| Compound | Case | Theory | Remark | O 1s BE shift (initial state only) vs. mean O BE of the defect-free film [eV] | ΔEB(O 1s, initial state) with respect to the same site in the defect-free cell [eV] |
|---|---|---|---|---|---|
| low-density a-InGaZnO4 model with ρ = 4.75 g·cm⁻³ | O atom (neighbours Ga at 1.89 Å (which has 4 O), Zn at 2.00 Å (2 O), Zn at 2.13 Å (4 O), In at 2.21 Å (5 O); 2.5 Å from the defect) at an O vacancy (charge 0; the missing O was bonded to 2 In and 1 Zn; nearest metals Zn at 1.6 Å, In at 1.9 Å, In at 2.5 Å, Ga at 3.0 Å and Ga at 3.5 Å) | r²SCAN | not checked against measurements; a learned potential made the glass; with the core hole its sign may differ | 0.36 | 0.50 |